Simulation summary

When the Hg_i^{0} defect in HgSe [Pnma] (32-site supercell, μ_Hg at the Hg-rich limit) is calculated with PET-OMat-S+D3(BJ) (machine-learned potential), the defect formation energy is 1.0 eV.